Calculated properties

## bare NiSi(010), in the setting Pnma, whose b is the shortest axis versus amorphous SiO2 with 4.1 OH per nm², initial uptake of tetrakis(ethylmethylamido)hafnium with no inhibitor, precursor pressure of 10 Pa
transition-state theory on optB88-vdW//r2SCAN+rVV10 (no better than guessing on published processes) results
remark: r2SCAN+rVV10 missed its lab check on sticking probabilities; first steps on ideal surfaces, not a film's selectivity; one patch of a glass that a learned potential made; the slab has a lower form; this approach missed its lab check on selectivity; uptake on NiSi(010) may be too high; uptake on SiO2 may be too high
log10 of the uptake rate ratio, NiSi(010) versus SiO2, 150 °C: 0.0
log10 of the uptake rate ratio, NiSi(010) versus SiO2, 250 °C: 0.0